First-principles data

Within DFT (r2SCAN), a single Cl atom inserted into amorphous Ru70Ta30 (in one cell, at the highest saddle of the easiest endless path, with nearby atoms Ru 2.22, Ta 2.30, Ta 2.42, Ru 2.44, Ru 2.61, Ta 2.77, Ta 2.79 Å away) (remark: a learned potential made the glass; no mode is imaginary here, as the unstable one also moves the host) is found to have a lowest of the three Cl vibrational frequencies with host atoms fixed of 74 cm-1, a frequency of the second-lowest of the three chlorine vibrational modes with the host held fixed of 261 cm-1 and a highest of the three Cl vibrational frequencies with host atoms fixed of 450 cm-1.